Calculated properties

With r2SCAN meta-GGA, we obtain for cubic Ni3ZnO4 (space group Pm-3n, #223) an average volume per atom of 9.2 Å³/atom.
Calculations on hexagonal Co3Zn2O8 (space group P63mc, #186) (under biaxial strain of +1% in the (0001) plane) with HSE03 yield a theoretical band gap of 1.53 eV.